[PBEsol] P substituting for Co at the Σ5 (310)[001] symmetric tilt grain boundary in fluorite CoSi2, 1.12 solute atoms per nm² (remark: not checked against measurements; a lower structure may exist): segregation energy from the same sort of site in bulk CoSi2 (negative if bound) (most stable site) = -0.57 eV